DFT results

Task: estimate the RPBE result for Ta diffusion along the fcc Rh Σ3[1-10](112) STGB (remark: the same calculation in r2SCAN missed its lab check).
Answer: energy change on segregation from the lowest-energy site in bulk Rh (negative if energetically favourable) -0.09 eV